First-principles data

When the (010) surface plane of MgSiP2 (magnesium silicon phosphide) [Pna2_1] (12.1 Å thick layer) is calculated with r2SCAN+rVV10 (remark: doubtful: it includes the strain energy of another functional's geometry), the γ_surf is 0.9 J/m².
We ran vdW-DF-cx on the (100) surface of TaPO5 [P4/nmm] (9.7 Å film) (remark: doubtful: it includes the strain energy of another functional's geometry) and found that its γ_surf is 1.6 J/m².
When the (111) surface plane of W3Ni [Pm-3m] (8.9 Å thick layer) is calculated with PBEsol, the γ_surf is 3.1 J/m².
We ran rev-vdW-DF2 on the (11-20) surface plane of CdZn4Se5 [R3m] (4.1 Å thick layer) (remark: doubtful: it includes the strain energy of another functional's geometry) and found that its γ_surf is 0.4 J/m².
When the (11-20) surface plane of Si2CGe [P3m1] (5.1 Å thick layer) is calculated with PBE (remark: doubtful: it includes the strain energy of another functional's geometry), the γ_surf is 0.5 J/m².
When the (0001) surface of trigonal Te [P3121] (6.0 Å film) is calculated with PBEsol, the γ_surf is 0.2 J/m².
We ran PBE on the (0001) surface of Pt2Si3 [P63/mmc] (6.0 Å film) and found that its γ_surf is 1.2 J/m².
When the (100) surface of GeSiO4 [P-421m] (4.4 Å film) is calculated with PBE (remark: doubtful), the γ_surf is 0.2 J/m².
We ran SevenNet-l3i5 (machine-learned potential) on the (010) surface plane of HfTiO4 (hafnium titanate) [Pc] (14.2 Å thick layer) and found that its γ_surf is 0.9 J/m².
We ran PBE on the (010) surface plane of Ni2GeSi [P2_1/m] (6.8 Å thick layer) (remark: doubtful: it includes the strain energy of another functional's geometry) and found that its γ_surf is 1.6 J/m².
We ran r²SCAN on the (001) surface of CrSi [P213] (4.5 Å film) (remark: doubtful) and found that its γ_surf is 1.9 J/m².
When the (010) surface plane of InGaN2 [Cm] (5.0 Å thick layer) is calculated with r2SCAN+D3(BJ) (remark: doubtful: it includes the strain energy of another functional's geometry), the γ_surf is 1.9 J/m².